| formula | method | ΔrS(298 K, 1 bar) [J/(mol K)] | change in zero-point energy on reaction [kJ/mol] |
|---|---|---|---|
| gas-phase protolysis RhCp(CO)2 + CH₃CH₂OH → Rh(CH₃CH₂O)(CO)₂ + CpH | ωB97X-D3(BJ) | 1.1 | -7.5 |